DFT results

HSE12+SOC predicts that SrRu2P2 [Fmmm] has a calculated E_gap of 0.00 eV.
DFT-PBEsol predicts that K2OsZnC6N6 [Fm-3m] has a median optical transition energy of 7.597 eV.
DFT-PBEsol gives La2PtGe3 [Imm2] (remark: without LO-TO splitting) a top zone-centre optical mode of 246 cm-1.
hybrid DFT (HSE06) gives CaPdBi [F-43m] a DOS near E_F (about ±0.2 eV) of 0.548 states/eV per atom and an average v_F of 6.269 10⁵ m/s.
GW (G0W0 from PBE) predicts that ilmenite cadmium metastannate (-0.75% axial strain in the [11-20] direction) has a calculated smallest valence-to-conduction band gap at the same k-point of 2.417 eV. Experimentally, unstrained CdSnO3 (ilmenite, R-3) has a band gap of 3.07 eV.
DFT-PBEsol gives MgHfO3 (magnesium hafnate) [Cmcm] a m_h* (harmonic average over directions) of 0.838 mₑ.
hybrid DFT (HSE06) predicts that GeSiCSn [Cc] (at 10 GPa) has a calculated smallest valence-to-conduction band gap at the same k-point of 0.391 eV.
WC predicts that Rh2NiAl [P4/mmm] has a DOS near E_F (about ±0.2 eV) of 0.962 states/eV per atom and an average v_F of 2.725 10⁵ m/s.
WC predicts that Mn5Si [Cmmm] (at 8 GPa) has a total magnetic moment per atom of 0.47 μ_B/atom.
DFT-PBEsol predicts that MgCdSn2Bi4 [I-4] has a formation energy per atom of 0.07 eV/atom.
PET-OMat-S (machine-learned potential) gives SnGe5Se5Te [P3m1] a volume of 25.4 Å³/atom.
evGW@r2SCAN gives In3GaP2Sb2 [C2] (under biaxial strain of +3% in the (100) plane) a calculated E_gap of 0.57 eV.